First-principles data

transition-state theory with Eckart tunneling on ωB97M-V//ωB97X-D3(BJ) run on gas-phase conversion of Pt(NH2)2F4 to Pt(NH2)3F3 via protonolysis by NH3 with release of HF (remark: this method missed its lab check on rates; spin-contaminated; a species has a lower, rearranged form; part of the path wasn't followed, so the barrier may be higher) finished: log10 of the per-collision reaction probability at 100 °C in the high-pressure limit = -16.5, log10 of the per-collision reaction probability at 200 °C in the high-pressure limit = -14.2, log10 of the per-collision reaction probability at 300 °C in the high-pressure limit = -12.7, log10 of the per-collision reaction probability at 400 °C in the high-pressure limit = -11.7
transition-state theory with Eckart tunneling on ωB97M-V//ωB97X-D3(BJ) run on gas-phase conversion of SiBr4 to SiBr3SCH3 via protonolysis by CH3SH with release of HBr (remark: this method missed its lab check on rates; part of the path wasn't followed, so the barrier may be higher) finished: log10 of the per-collision reaction probability at 100 °C in the high-pressure limit = -21.0, log10 of the per-collision reaction probability at 200 °C in the high-pressure limit = -17.6, log10 of the per-collision reaction probability at 300 °C in the high-pressure limit = -15.4, log10 of the per-collision reaction probability at 400 °C in the high-pressure limit = -13.8
transition-state theory with Eckart tunneling on ωB97M-V//ωB97X-D3(BJ) run on reaction MoOCl3 + (CH3)2NNH2 → MoO(CH3N(CH3)NH)Cl2 + HCl in the gas phase (remark: this method missed its lab check on rates; overstated, as the saddle lies below the reactants) finished: log10 of the per-collision reaction probability at 100 °C in the high-pressure limit = -3.6, log10 of the per-collision reaction probability at 200 °C in the high-pressure limit = -4.3, log10 of the per-collision reaction probability at 300 °C in the high-pressure limit = -4.7, log10 of the per-collision reaction probability at 400 °C in the high-pressure limit = -5.0
transition-state theory with Eckart tunneling on ωB97M-V//ωB97X-D3(BJ) run on gas-phase silylation Ni(Me-amd)2 + Si2H6 → Ni(Me-amd)(SiH3) + SiH3N(C(CH3)(NCH3))(CH3), Me-amd: N,N'-dimethylacetamidinate (remark: not checked against measurements; needs a change of spin, so may be far slower; another path, which needs no crossing of spins, may set the rate; a far lower saddle may exist; another path may be far faster) finished: log_10 P_rxn per collision (triplet PES, T = 100 °C, high-pressure limit) = -13.0, log_10 P_rxn per collision (triplet PES, T = 200 °C, high-pressure limit) = -11.3, log_10 P_rxn per collision (triplet PES, T = 300 °C, high-pressure limit) = -10.2, log_10 P_rxn per collision (triplet PES, T = 400 °C, high-pressure limit) = -9.4
transition-state theory with Eckart tunneling on ωB97M-V//ωB97X-D3(BJ) run on gas-phase ligand exchange BCl3 + Si(CH3)3(N(CH3)2) → BCl2N(CH3)2 + SiCl(CH3)3 (remark: not checked against measurements; overstated, as the saddle lies below the reactants) finished: log10 of the per-collision reaction probability at 100 °C in the high-pressure limit = -7.5, log10 of the per-collision reaction probability at 200 °C in the high-pressure limit = -7.5, log10 of the per-collision reaction probability at 300 °C in the high-pressure limit = -7.4, log10 of the per-collision reaction probability at 400 °C in the high-pressure limit = -7.3